r2SCAN run on AlPd5Ge in P4/mmm, #123 finished: small-sphere absorption in water over the 400–700 nm range = 16 μm²/μm³, small-sphere absorption in water over the 700–1350 nm range = 4.4 μm²/μm³
r2SCAN run on Sn4InMg3Sr2 in P-4m2, #115 finished: small-sphere absorption in water over the 400–700 nm range = 10 μm²/μm³, small-sphere absorption in water over the 700–1350 nm range = 6.4 μm²/μm³
r2SCAN run on ZnRh3Zr2 in P-3m1, #164 finished: small-sphere absorption in water over the 400–700 nm range = 11 μm²/μm³, small-sphere absorption in water over the 700–1350 nm range = 6.6 μm²/μm³
r2SCAN run on ZnPtPd6 in P4/mmm, #123 finished: small-sphere absorption in water over the 400–700 nm range = 17 μm²/μm³, small-sphere absorption in water over the 700–1350 nm range = 3.1 μm²/μm³
r2SCAN run on Y3In in Immm finished: small-sphere absorption in water over the 400–700 nm range = 18 μm²/μm³, small-sphere absorption in water over the 700–1350 nm range = 7.2 μm²/μm³
r2SCAN run on LuCuIn in P-62m finished: small-sphere absorption in water over the 400–700 nm range = 17 μm²/μm³, small-sphere absorption in water over the 700–1350 nm range = 4.6 μm²/μm³
r2SCAN run on Hf in P63/mmc, #194 finished: small-sphere absorption in water over the 400–700 nm range = 16 μm²/μm³, small-sphere absorption in water over the 700–1350 nm range = 5.5 μm²/μm³
r2SCAN run on Al2Cu8Si in C2/m, #12 finished: small-sphere absorption in water over the 400–700 nm range = 20 μm²/μm³, small-sphere absorption in water over the 700–1350 nm range = 3.3 μm²/μm³